compound	symmetry	system	method	result
triclinic SnSeS	P1	+0.5% (001) biaxial strain	PET-OMat-S+D3(BJ) (machine-learned potential)	average volume per atom 24.3 A^3/atom
trigonal W₂PtSe₂Te₄	P3m1	-	rev-vdW-DF2	N(E) within ~0.2 eV of EF 0.415 states/eV per atom